Calculations on IrF6* → IrF5* + F* on Ir(111) already carrying 4.8 × 10¹⁴ C2H5/cm² (A = 1.03 nm²) with rev-vdW-DF2 yield a stretched Ir-F bond length in the TS geometry (bond breaking) of 2.58 angstrom, a magnitude of the TS imaginary frequency with the slab atoms held fixed of 112 cm-1, a net atomic Bader charges summed over the adsorbate in the transition state of -1.69 e and a ZPE(TS) − ZPE(reactant state) of -0.01 eV.